Calculated properties

LiCaN (#62), element: Li, temperature: 600, vacancies: 2
functional: PET-MAD, by classical dynamics
log₁₀ of the MD-simulated 600 K Li ionic conductivity σ (Li vacancy fraction 2%, universal MLIP, may be an upper limit): 0.10 S/cm
activation energy for Li diffusion with 2% Li vacancies from MD with a universal potential: -0.12 eV